Computed values

Task: estimate the hybrid DFT (HSE06) result for Li on In's site in bixbyite In2O3 [Ia-3] (charge -1, spin 1/2, on the In site with 6 O at a mean 2.19 Å, about C1 symmetry, nucleus: In with 6 O at 2.09 to 2.28 Å, 2.28 Å from the atom with the most spin) (remark: this charge is never the stable one; the isotropic part lacks core polarization).
Answer: indium-115 isotropic HFC constant -56.5 MHz and ¹¹⁵In anisotropic HF coupling A_aniso (A∥ = A_iso + 2A_aniso) -1.98 MHz

Task: estimate the DD-PBE0 on HSE06 geometries result for the H–F complex (Hᵢ–Fᵢ) in indium gallium zinc oxide [P2/m] (Ga and Zn ordered in rows, charge +1, spin 1/2, about C1 symmetry, nucleus: In with 6 O at 2.15 to 2.26 Å, 3.16 Å from the atom with the most spin) (remark: a lower, rearranged state exists; the isotropic part lacks core polarization).
Answer: indium-115 isotropic HFC constant -11.6 MHz and ¹¹⁵In anisotropic HF coupling A_aniso (A∥ = A_iso + 2A_aniso) -0.20 MHz